Formula  Symmetry  Method  Strongest infrared line [cm-1]  Strongest infrared line's intensity [km/mol]  Total infrared intensity [km/mol]  Highest polar longitudinal frequency [cm-1]
Rb2TiF6 (rubidium hexafluorotitanate)  P63mc  DFT-r2SCAN  559  1429  2574  655
LiPdAlF6  P-31c  r2SCAN and HSE06  577  790  3038  712
Cu2B2SeS3  C2  DFT-r2SCAN  533  707  2444  669
InGeWO6  P42nm  r2SCAN+U and HSE06  397  2957  9932  810
GaFeNiO4  P4122  r2SCAN+U and HSE06  391  1291  4840  716
Rb3(CO3)F  R-3c  DFT-r2SCAN  1373  2558  3301  1439
LaPN2  C2/c  DFT-r2SCAN  970  2275  4602  1089
o-yttrium manganite  -  r2SCAN+U and HSE06  371  714  4329  705
Ru3Ba2O8  C2/m  r2SCAN and HSE06  482  3930  12376  670
Na3YBr6 (sodium yttrium bromide)  P21/c  r2SCAN+rVV10 and r2SCAN  194  190  1308  241
La2TeO6  P212121  DFT-r2SCAN  433  737  7342  726
AlYSe3  Ama2  r2SCAN+rVV10 and r2SCAN  395  380  1602  429
CrBF5  C2/c  r2SCAN+U and HSE06  1111  780  2777  1210
Al2Ag2TeS3  C2  DFT-r2SCAN  431  779  2857  475
Ca2PN3  Cmce  DFT-r2SCAN  891  1119  7569  1111
SnTi2CaO6  Amm2  DFT-r2SCAN  309  2972  12706  891
LiDyW2O8 (lithium dysprosium double tungstate)  P2/c  DFT-r2SCAN  576  2154  10885  934
Ruddlesden-Popper Cd2Rb3Cl7  -  r2SCAN+rVV10 and r2SCAN  264  482  1526  291
Ni(BrO4)2·6H2O  P-3  r2SCAN+rVV10 and HSE06  3576  2782  16205  3675
VBaF7  P21/m  DFT-r2SCAN  508  756  3087  716
ZnHgSe2  Pna21  r2SCAN+rVV10 and r2SCAN  161  107  730  234
Ga2Sr2O5  Pbca  DFT-r2SCAN  284  640  4964  743
Zn2CoTeO6  C2/c  r2SCAN+U and PBEsol+U  447  1018  5627  756
Ruddlesden-Popper Ba2ZrO4  I4/mmm  DFT-r2SCAN  221  1877  7600  643